Simulation summary

## AcCd2BiO6 (R3, no. 146), -3.6% biaxial strain in the (0001) plane
PBEsol results
remark: doubtful
hole mass (harmonic mean over directions): 2.958 m_e

## Si2H7NS (Cc, no. 9)
SCAN results
remark: doubtful
hole mass (harmonic mean over directions): 1.845 m_e

## BaK2GeSSe3 (P1)
PBEsol results
hole mass (harmonic mean over directions): 1.349 m_e

## SiH3F2NOS (P-1, no. 2), at 0.5 GPa
HSE06+D3 results
remark: doubtful
hole mass (harmonic mean over directions): 3.075 m_e

## Cd5ZnSSe5 (P3m1, no. 156), -3% biaxial strain in the (0001) plane, other dimensions held
r2SCAN results
hole mass (harmonic mean over directions): 0.309 m_e
mean in-plane stress, positive in tension: -3.943 GPa

## Ba3PbW2O6F8 (P1)
LDA results
remark: doubtful
hole mass (harmonic mean over directions): 4.849 m_e

## zinc sulfide (P3m1, no. 156), -2.4% biaxial strain in the (11-20) plane, other dimensions held
PBEsol results
hole mass (harmonic mean over directions): 0.393 m_e
energy relative to the unstrained cell: 14.38 meV/atom
mean in-plane stress, positive in tension: -4.845 GPa
experiment: unstrained ZnS (phase not stated): hole mass = 0.58 m_e

## LiBa2AgP2 (P-6m2, no. 187)
PBEsol results
hole mass (harmonic mean over directions): 0.148 m_e
shear modulus (Hill average): 34.22 GPa
Young's modulus (Hill average): 83.84 GPa
elastic constant C11: 107.6 GPa
elastic constant C12: 28.68 GPa

## ordered K0.5Li0.5NbS3 (R3, no. 146), +3% biaxial strain in the (10-10) plane
r2SCAN results
hole mass (harmonic mean over directions): 0.821 m_e
energy relative to the unstrained cell: 6.750 meV/atom
mean in-plane stress, positive in tension: 1.386 GPa

## PbGe2Cl6 (C2/m, no. 12)
rev-vdW-DF2 results
hole mass (harmonic mean over directions): 3.175 m_e

## C4H8N10O8 (P-1, no. 2), +3% biaxial strain in the (001) plane, other dimensions held
r2SCAN+D3(BJ) results
remark: doubtful
hole mass (harmonic mean over directions): 8.037 m_e

## Li2CaNb2O7 (I4/mmm, no. 139)
PBEsol results
hole mass (harmonic mean over directions): 1.665 m_e